{"formula": "SnGe3Si2N8", "sg": "Pm", "case": "+1% biaxial strain in the (001) plane", "xc": "PBE", "length of lattice vector a [Å]": 8.047, "lattice parameter b [Å]": 3.142, "lattice parameter c [Å]": 8.066, "density ρ [g/cc]": 4.676, "mean nearest-neighbour distance [Å]": 1.821, "minimum first-shell coordination distance d_min of N [Å]": 1.762}
{"formula": "Zr2PbBaO6", "sg": "Amm2", "case": "+4.5% (001) biaxial strain", "xc": "PBEsol", "length of lattice vector a [Å]": 8.701, "lattice parameter b [Å]": 6.153, "lattice parameter c [Å]": 5.759, "density ρ [g/cc]": 6.710, "mean nearest-neighbour distance [Å]": 2.193, "minimum first-shell coordination distance d_min of Zr [Å]": 2.068}
{"formula": "ReMo2WS8", "sg": "P3m1", "case": "+1% (0001) biaxial strain", "xc": "PBE+D3(BJ)", "length of lattice vector a [Å]": 3.180, "lattice parameter c [Å]": 23.91, "density ρ [g/cc]": 6.491, "mean nearest-neighbour distance [Å]": 2.404, "minimum first-shell coordination distance d_min of Re [Å]": 2.388, "longest Re–neighbour distance in the first coordination sphere [Å]": 2.391}
{"formula": "MoWZr", "sg": "Imma", "xc": "PBEsol", "length of lattice vector a [Å]": 5.318, "lattice parameter b [Å]": 5.365, "lattice parameter c [Å]": 7.551, "density ρ [g/cc]": 11.44, "mean nearest-neighbour distance [Å]": 2.818, "minimum first-shell coordination distance d_min of Mo [Å]": 2.659}
{"formula": "SnSb2O4", "sg": "R-3m", "xc": "PBE+D3(BJ)", "length of lattice vector a [Å]": 3.537, "lattice parameter c [Å]": 30.88, "density ρ [g/cc]": 6.345, "mean nearest-neighbour distance [Å]": 2.336, "minimum first-shell coordination distance d_min of O [Å]": 2.217, "longest O–neighbour distance in the first coordination sphere [Å]": 2.592}
{"formula": "Gd2CoSi3", "sg": "P6/mmm", "xc": "PBE+U", "length of lattice vector a [Å]": 8.018, "lattice parameter c [Å]": 4.081}
{"formula": "Pt2GeSi", "sg": "P4/mmm", "case": "P = 8 GPa", "xc": "PBE", "length of lattice vector a [Å]": 2.990, "density ρ [g/cc]": 13.61, "mean nearest-neighbour distance [Å]": 2.629, "minimum first-shell coordination distance d_min of Pt [Å]": 2.554, "longest Pt–neighbour distance in the first coordination sphere [Å]": 2.990, "volume change [%]": -5.510}
{"formula": "ZnNiMg4Ge2", "sg": "P-3m1", "xc": "PBE", "length of lattice vector a [Å]": 4.267, "lattice parameter c [Å]": 19.31}
{"formula": "NbTaAg2O6", "sg": "R3", "case": "+4.5% (0001) biaxial strain", "xc": "PBEsol", "length of lattice vector a [Å]": 5.726, "lattice parameter c [Å]": 13.19, "density ρ [g/cc]": 7.792, "mean nearest-neighbour distance [Å]": 2.052, "minimum first-shell coordination distance d_min of Nb [Å]": 1.925, "longest Nb–neighbour distance in the first coordination sphere [Å]": 2.103}
{"formula": "Ni2Pd7VNb2", "sg": "Pmmn", "xc": "PBE", "length of lattice vector a [Å]": 5.472, "lattice parameter b [Å]": 13.37, "lattice parameter c [Å]": 4.819}
{"formula": "BiSbTe3", "sg": "P2/m", "xc": "PBE+D3(BJ)", "length of lattice vector a [Å]": 7.509, "lattice parameter b [Å]": 4.325, "lattice parameter c [Å]": 10.36, "density ρ [g/cc]": 7.258, "mean nearest-neighbour distance [Å]": 3.053, "angle β between the conventional lattice vectors a and c [°]": 104.0}
{"formula": "Ga4N3Cl3", "case": "nanosheet, uniaxial strain εxx = -1%, x ∥ shortest lattice vector", "xc": "LDA", "length of lattice vector a [Å]": 3.194, "lattice parameter b [Å]": 16.14, "mean nearest-neighbour distance [Å]": 1.940, "height difference Δz between the highest and lowest atoms [Å]": 5.532, "minimum first-shell coordination distance d_min of Cl [Å]": 2.105, "longest Cl–neighbour distance in the first coordination sphere [Å]": 2.274}